First-principles data

Compound  Space group  System  Theory  Result
SnCd3Se4  Cmmm, orthorhombic  -  r2SCAN  density of states within about 0.4 eV of the Fermi energy 0.138 states/eV per atom; total energy with respect to the I4/mmm-ordered phase -0.652 meV/atom
WV3O8  P2/m, monoclinic  applied [010]–[001] shear of +2.4%  PBEsol  density of states within about 0.4 eV of the Fermi energy 0.483 states/eV per atom; spin polarization near E_F 62.93 %; highest spin moment of any atom 1.335 μ_B; E(ε) − E(0) 2.279 meV/atom; τ 3.010 GPa
Ca8Pd5AuZn2  Fmm2, orthorhombic  Fmm2 ordered phase, 33% dissimilar pairs  PBEsol  density of states within about 0.4 eV of the Fermi energy 0.452 states/eV per atom
WGeO4  P-421m, tetragonal  -  vdW-DF-cx  density of states within about 0.4 eV of the Fermi energy 0.303 states/eV per atom
TiWS2Se2  P-3m1, trigonal  -  HISS  density of states within about 0.4 eV of the Fermi energy 0.159 states/eV per atom
In2GaAs3  C2/m, monoclinic  external pressure of 3 GPa  r2SCAN-L  density of states within about 0.4 eV of the Fermi energy 0.297 states/eV per atom
PtAuAg10  Cm, monoclinic  uniaxial [010] strain of +0.8%  LDA  density of states within about 0.4 eV of the Fermi energy 0.294 states/eV per atom
rock-salt ScBi  -  -  LDA  density of states within about 0.4 eV of the Fermi energy 0.228 states/eV per atom